DFT results

With r2SCAN+rVV10, we obtain for SrPd3Pt2 in Cmmm (remark: doubtful: it includes the strain energy of another functional's geometry) a ΔE_mix vs. P6/mmm SrPt5 and P6/mmm SrPd5 of -38.83 meV atom⁻¹.